Computed values

hydroxylated α-cristobalite SiO2(101) (single silanols, 4.9 OH/nm²), band of the C-C stretch of CH3 bonded to C (mixed with the rock of CH3 bonded to C; the higher in wavenumber of 2 such; 2 modes per cell) at the reacting site after the step O-H* + Hf(OEt)4 → O-Hf(OEt)3* + EtOH, lateral cell size 1.6 nm²
functional: PBEsol
remark: such values missed their lab check in r2SCAN+rVV10; the product may have lower forms
intensity-weighted ⟨ν̃_harm⟩: 1072 1/cm